Task: estimate the r2SCAN meta-GGA result for a (100)-oriented MnCoRhGa surface [F-43m] (top layer MnGa, then CoRh).
Answer: WF 3.3 eV

Q: What does r2SCAN meta-GGA give for a (010)-oriented La3Ni4Ga2 surface [C2/m] (top layer La3Ni4Ga2, then La3Ni4Ga2)?
A: The WF is 3.1 eV.

Task: estimate the r2SCAN meta-GGA result for a (100)-oriented B2 ScPt surface (top layer a half layer of Pt, then Sc).
Answer: WF 4.3 eV

Task: estimate the r2SCAN meta-GGA result for the (101) surface of Y11In6Ge4 [I4/mmm] (ending in Y over Ge).
Answer: WF 3.4 eV

Q: What does r2SCAN meta-GGA give for a (001)-oriented HfTaC2 surface [P4/mmm] (top layer HfC, then TaC)?
A: The WF is 3.2 eV.

Q: What does r2SCAN meta-GGA give for the (100) surface of Ru4Si3 [Pnma] (ending in Ru (out of Ru3Si) over Ru (out of Ru3Si), Si, half a plane of Ru2Si2, Ru2Si (out of Ru3Si), Ru2Si (out of Ru3Si) and Si)?
A: The WF is 4.5 eV.

Task: estimate the r2SCAN meta-GGA result for a (010)-oriented Y3Ga5 surface [Pnma] (top layer Ga, then Y).
Answer: WF 3.9 eV

Q: What does r2SCAN meta-GGA give for a (011)-oriented TaMn2B4 surface [Immm] (top layer Ta, then Mn)?
A: The WF is 4.1 eV.